{"formula": "TiMoRu2", "sg": "P4/mmm", "case": "(100) plane strained biaxially by +0.8%", "xc": "DFT (LDA)", "remark": "doubtful: the average over energy may be far from the value at the Fermi level itself, and can even change the other way", "electronic density of states near the Fermi level (within about 0.2 eV) [states/eV per atom]": 0.785}
{"formula": "Re2SnS6", "sg": "P3m1", "xc": "DFT (LDA)", "electronic density of states near the Fermi level (within about 0.2 eV) [states/eV per atom]": 0.469}
{"formula": "Rb2N2F", "sg": "C2/m", "case": "shear strain of +3.6% between the [001] and [010] directions", "xc": "SG4", "electronic density of states near the Fermi level (within about 0.2 eV) [states/eV per atom]": 0.497}
{"formula": "gray As", "case": "uniaxial [11-20] strain of +4.5%, laterally clamped", "xc": "MS-B86bl", "remark": "doubtful: the k-mesh, or the interpolation on it, may be too coarse", "electronic density of states near the Fermi level (within about 0.2 eV) [states/eV per atom]": 0.099}
{"formula": "La2Rh4IrAs3", "sg": "P-4m2", "xc": "hybrid DFT (HSE06)", "electronic density of states near the Fermi level (within about 0.2 eV) [states/eV per atom]": 0.618}
{"formula": "Zr2Pt3Pd3", "sg": "Pmmm", "xc": "LAK", "electronic density of states near the Fermi level (within about 0.2 eV) [states/eV per atom]": 0.217}
{"formula": "YSc2As3", "sg": "I4/mmm", "case": "on the lattice of YSc2Sb3", "xc": "DFT (r2SCAN)", "electronic density of states near the Fermi level (within about 0.2 eV) [states/eV per atom]": 0.069}
{"formula": "Pt4Ag3Sn", "sg": "I4/mmm", "case": "(110) plane strained biaxially by +1.2%", "xc": "DFT (r2SCAN)", "remark": "doubtful: the k-mesh, or the interpolation on it, may be too coarse", "electronic density of states near the Fermi level (within about 0.2 eV) [states/eV per atom]": 0.340}
{"formula": "Pt4S", "sg": "P-421c", "case": "under 2.5 GPa pressure", "xc": "SCAN", "electronic density of states near the Fermi level (within about 0.2 eV) [states/eV per atom]": 0.462}
{"formula": "Y2Ir2Co", "sg": "Immm", "xc": "WC", "electronic density of states near the Fermi level (within about 0.2 eV) [states/eV per atom]": 1.076, "spin polarization ratio near the Fermi energy [%]": -42.07, "maximum site-projected spin moment [μ_B]": 1.133}
{"formula": "Ta6C", "sg": "P-31m", "xc": "MS-PBEl", "electronic density of states near the Fermi level (within about 0.2 eV) [states/eV per atom]": 0.817}
{"formula": "LaPdPtGe2", "sg": "I-4m2", "case": "on the lattice of CaPdPtGe2", "xc": "r2SCAN+SOC", "electronic density of states near the Fermi level (within about 0.2 eV) [states/eV per atom]": 0.579}
{"formula": "Lu3NiAl3Ge2", "sg": "P-62m", "xc": "DFT (r2SCAN)", "electronic density of states near the Fermi level (within about 0.2 eV) [states/eV per atom]": 0.415}
{"formula": "LaCrSi", "sg": "P4/nmm", "xc": "DFT (r2SCAN)", "electronic density of states near the Fermi level (within about 0.2 eV) [states/eV per atom]": 0.409, "spin polarization ratio near the Fermi energy [%]": -10.07, "maximum site-projected spin moment [μ_B]": 2.785}
{"formula": "FeB", "sg": "P-6m2", "case": "-0.75% strain applied along the [1-100] axis", "xc": "mBEEF", "electronic density of states near the Fermi level (within about 0.2 eV) [states/eV per atom]": 0.393, "⟨vF⟩ [10⁵ m/s]": 3.983, "energy relative to the unstrained structure [meV per atom]": 0.588, "uniaxial normal stress (compression negative) [GPa]": -3.071}
{"formula": "MnFeGe", "sg": "Pmmn", "case": "+0.8% biaxial strain in the (001) plane", "xc": "SCAN+rVV10", "electronic density of states near the Fermi level (within about 0.2 eV) [states/eV per atom]": 0.417, "spin polarization ratio near the Fermi energy [%]": -35.38, "maximum site-projected spin moment [μ_B]": 3.157}